Calculated properties

tetragonal LuPaO4 in #141; DFT (r2SCAN); ΔHf: -3.98 eV per atom
orthorhombic ScPtCu in #62; DFT (r2SCAN); ΔHf: -0.83 eV per atom
orthorhombic CrSbS3 in #62; DFT-PBE; net spin moment: 0.00 μ_B/atom
Cs2CeAt6 in I4/m; r2SCAN+rVV10; density: 6.26 g/cm³; energy relative to competing phases: -1 meV atom⁻¹
triclinic W5Sb2S11Br2 in #1; DFT-PBE; density: 4.50 g/cm³; energy relative to competing phases: 33 meV atom⁻¹; atomization energy per atom: 4.89 eV per atom
Ni2AlSi in P63/mmc; DFT (r2SCAN); net spin moment: 0.00 μ_B/atom
tetragonal Gd2Bi in #129; DFT (r2SCAN); maximum on-site magnetic moment: 7.45 Bohr magnetons; μ_0M_s: 0.00 T; absolute spin polarisation at the Fermi level: 7 %; energy by which FM order is favored over the best competing order: -18 meV per magnetic atom
LiCu2PS4 in Pmn21; r2SCANh; theoretical electronic band gap: 2.61 eV
Tl3AgSe2 in P21/m; DFT (r2SCAN); density: 8.20 g/cm³; energy relative to competing phases: 19 meV atom⁻¹; atomization energy per atom: 2.73 eV per atom
triclinic Cu2Fe5S8 in #1; DFT (r2SCAN); maximum on-site magnetic moment: 3.36 Bohr magnetons; μ_0M_s: 0.16 T; energy by which FM order is favored over the best competing order: -418 meV per magnetic atom
triclinic Cu2FeCrS4 in #1; DFT (r2SCAN); net spin moment: 0.00 μ_B/atom
tetragonal WMn2Co4Ge in #123; DFT (r2SCAN); ΔHf: -0.14 eV per atom
monoclinic Cs2NaCuSe6 in #5; r2SCAN+rVV10; net spin moment: 0.00 μ_B/atom
cubic Rb2LiAlF6 in #225; an optimally tuned hybrid (PBE-based); tuned SR EXX fraction: 45.2 %; spatial spread of the Wannier orbital on which the hybrid functional is tuned: 0.95 Å²
orthorhombic AgScSe2 in #19; DFT (r2SCAN); density: 5.78 g/cm³; energy relative to competing phases: 18 meV atom⁻¹; atomization energy per atom: 4.25 eV per atom [expt.: density 5.33 g/cm³ (orthorhombic, AgErSe2 type, X-ray density)]
rhombohedral La2Mn6O9 in #148, double counting: following, kelvin: 600; PBEsol+DMFT at 600 K; percentage of magnetic-ion-derived states at the poorer edge of the DMFT gap Eg, reported as 0 if Eg is zero or set by a wide band: 1 %; mean persistent Mn moment (DMFT): 4.8 Bohr magnetons
rock-salt NbC; DFT-PBE; modulus of elasticity in shear: 205 GPa; modulus of elasticity: 502 GPa [expt.: shear modulus 188 GPa (B1, 300 K), Young's modulus 580 GPa]
orthorhombic KNaMgSi2O6 in #42; the learned potential PET-MAD, at its own relaxed structure and not DFT's; volume after relaxation with a machine learning potential: 18.31 A^3/atom; MLFF-predicted E_form after MLFF relaxation: -2.779 eV per atom; MLIP energy above competing phases (MLIP-relaxed structures): 31 meV atom⁻¹
tetragonal Cs2TlTaSe4 in #121; r2SCAN+rVV10; ΔHf: -1.13 eV per atom
fluoroperovskite CsCaF3; DFT-PBE; density: 3.97 g/cm³; energy relative to competing phases: -22 meV atom⁻¹; atomization energy per atom: 4.68 eV per atom
hexagonal ScAgSn in #189; DFT (r2SCAN); ΔHf: -0.49 eV per atom
FeSi-type ZrSb; DFT (r2SCAN); ΔHf: -0.81 eV per atom
cubic K2TcI6 in #225; DFT (r2SCAN); net spin moment: 0.00 μ_B/atom
tetragonal CsAgTe2 in #129; r2SCAN+rVV10; mean atomic volume: 35.4 A^3/atom
orthorhombic VOF2·H2O in #44; r2SCAN+rVV10; theoretical minimum direct band gap: 2.00 eV
hexagonal Yb5Pb3 in #193; DFT (r2SCAN); density: 9.89 g/cm³; energy relative to competing phases: -1 meV atom⁻¹; atomization energy per atom: 2.97 eV per atom; density of states at the Fermi level: 2.31 per eV per atom
monoclinic Li2Ga2O(BO3)2 in #15; hybrid DFT (HSE06); net spin moment: 0.00 μ_B/atom
KCu2S2 in I4/mmm; r2SCAN+rVV10; net spin moment: 0.00 μ_B/atom
NaNb6O15F in Amm2; hybrid DFT (HSE06); mean atomic volume: 12.8 A^3/atom
tetragonal Sc5Ga3 in #140; DFT (r2SCAN); maximum on-site magnetic moment: 0.10 Bohr magnetons; μ_0M_s: 0.06 T; absolute spin polarisation at the Fermi level: 5 %; energy by which FM order is favored over the best competing order: 2 meV per magnetic atom
monoclinic Ca2CdWO6 in #14; hybrid DFT (HSE06); theoretical electronic band gap: 4.46 eV
rhombohedral CdFeBr4 in #166; r2SCAN+rVV10; mean atomic volume: 26.9 A^3/atom